First-principles data

According to r²SCAN, orthorhombic ordered Al0.25Ga0.75As0.75Sb0.25 (Pmm2) has an atomic volume of 24.2 Å^3/atom. At the MACE-MPA-0 (machine-learned potential) level, a neutral missing oxygen atom (VO) (next to 2 Ge and 1 Ti) in orthorhombic TiSnGe2O8 (Cmmm) (24 atoms per supercell, pure elements as reference) shows a formation enthalpy of 4.06 eV. At the r²SCAN level, tetragonal diiron arsenide(100) (P4/nmm) (film thickness 8.9 Å) shows an average DOS within approximately ±0.2 eV of the Fermi level of 0.804 states/eV per atom, an electron spin polarization in an energy window around EF of -28.52 % and a largest on-site spin moment of 2.790 μB. At the PBEsol0 level, monoclinic ScInGa2Al2N6 (Cm) (remark: doubtful: it includes the strain energy of another functional's geometry) shows a mixing enthalpy with respect to Cm ScGa3Al2N6 and Cm ScIn3Al2N6 of 20.75 meV per atom. According to rev-vdW-DF2, monoclinic IrPt(100) (C2/m) (film thickness 13.5 Å) has an E_vac − EF of 5.88 eV. According to PBEsol, a tellurium atom occupying an arsenic lattice site (TeAs) in gallium arsenide (1/16 substitution) (remark: doubtful) has a ΔE_sub of 0.88 eV. At the PBEsol level, orthorhombic Ga2AlAs2Sb(100) (Pmn2_1) (film thickness 8.2 Å) shows a calculated band-gap energy of 0.83 eV. According to HSEsol, a neutral oxygen interstitial (O_i) in wurtzite magnesium telluride (36 atoms per supercell) has a calculated largest eigenvalue gap in the neighborhood of the Fermi level of 2.600 eV and a calculated energy gap between occupied and unoccupied states of 2.600 eV. As measured, undoped MgTe (β, wurtzite, P63mc) has a band gap of 3.49 eV (direct). According to PBE+D3(BJ), a neutral missing selenium atom (VSe) (site 1 of 4) in trigonal ordered Hf0.75Ti0.25SSe (P3m1) (48 atoms per supercell) has a mean outward relaxation of the nearest neighbours around the defect of 0.047 Å and a maximum atomic displacement in the host lattice of 0.047 Å. At the LAK level, 4H-germanium(0001) (P6_3/mmc) (13.4-Å-thick slab passivated with hydrogen) shows a conduction band minimum below the vacuum level of 3.83 eV. According to PBE+D3(BJ), a neutral missing vanadium atom (Va_V) in trigonal MoVS3Se (P3m1) (24 atoms per supercell) has an average DOS within approximately ±0.4 eV of the Fermi level of 0.365 states/eV per atom, a total magnetization of the cell of 0.000 μB and a largest on-site spin moment of 0.000 μB. At the PET-OMat-S (machine-learned potential) level, trigonal IrCo2Ni (P3m1) shows a G_VRH of 104.0 GPa, a Young's modulus E in the Hill approximation of 267.6 GPa, a C11 of 376.6 GPa, a C12 of 145.8 GPa, a C13 of 117.5 GPa and a C33 of 360.7 GPa.